cubic La2Rh3Bi2 (I2_13, cubic) was studied in r2SCAN, where its La 5d orbital occupancy per atom equals 2.0, its DOS-weighted average of E − E_F over occupied La 5d states equals -2.51 eV, its La 4f orbital occupancy per atom equals 0.2, its DOS-weighted average of E − E_F over occupied La 4f states equals -1.92 eV, its Rh 4d orbital occupancy per atom equals 8.4 and its DOS-weighted average of E − E_F over occupied Rh 4d states equals -2.31 eV.

monoclinic Na3Ca2TcO6 (C2/m, monoclinic) was studied in r2SCAN, where its Tc local moment equals 1.12 μ_B.

orthorhombic MoRu6Al5 (Cmmm, orthorhombic) was studied in r2SCAN, where its CIE 1976 lightness equals 76, its colour parameter a* equals -1, its b* equals -4 and its CIELAB chroma C* equals 4.

triclinic C10H10ClCrNO3 (P-1, triclinic) was studied in r2SCAN+rVV10, where its N 2p orbital occupancy per atom equals 3.4, its VBM-referenced center of mass of the occupied N 2p partial DOS equals -6.39 eV, its H 1s orbital occupancy per atom equals 0.7, its VBM-referenced center of mass of the occupied H 1s partial DOS equals -5.29 eV, its Cr 3d orbital occupancy per atom equals 4.0 and its VBM-referenced center of mass of the occupied Cr 3d partial DOS equals -3.93 eV.